{"formula": "a-InGaZnO₄ at a low density of 5.53 g/cm³", "case": "O atom (bonded to 1 Ga and 3 Zn; 3.91 Å from the defect) at interstitial H (charge +1; as a hydroxyl; nearest metals Ga at 2.3 Å, Zn at 2.6 Å, Zn at 2.9 Å, Zn at 3.6 Å and Zn at 3.6 Å)", "xc": "HSE06 on r²SCAN geometries", "remark": "such values missed their lab check; a learned potential made the glass; includes a lasting rearrangement of the glass", "¹⁷O NMR quadrupolar coupling parameter C_Q [MHz]": 1.91}